formula	symmetry	system	method	remark	result
Si3As2I3	P312	-	HSE06+D3	-	computed band gap 2.00 eV
KAu(IO3)4	P-1	-	DFT-HSE06	-	computed least direct gap 3.18 eV
TlCoS2	R-3m	(0001) facet, spin-unpolarized	r2SCAN+rVV10	-	surface energy 0.33 J/m2
La4N2S3	Pnnm	-	DFT-r2SCAN	-	energy of formation -2.21 eV/atom
Na3TaO4	C2/c	-	DFT-r2SCAN	-	density 5.44 g/cm³; energy above competing phases -96 meV/atom; cohesive energy 5.34 eV/atom
Rb2PdI4	P4/mmm	-	derived from our DFT code (HSE06), and from the study of doping limits (r2SCAN+rVV10, against HSE06's band edges)	-	span between the two doping limits 1.03 eV
SrBe2Si2O7	Pmn21	-	DFT-r2SCAN	-	density 3.56 g/cm³; energy above competing phases -8 meV/atom; cohesive energy 6.35 eV/atom
Ge7Sn on GaAs at +0.7% strain, cation first	-	-	VASP (LAK)	positive if it keeps its carrier in the second material	conduction band offset -0.213 eV
HfOsSi	P-62m	-	DFT-r2SCAN	-	volume 15.6 Å³/atom
In2Ge2O7	Fd-3m	-	DFT-r2SCAN	-	net moment 0.00 μB/atom
Cr3+-activated K2NaScF6	-	-	embedded-cluster CASCI(3,5) on r2SCAN orbitals	-	²E level 1.965 eV; Stokes shift of ⁴T2 0.346 eV; emission energy 1.418 eV
Li3N	P6_3/m	-	DFT-r2SCAN	-	net moment 0.00 μB/atom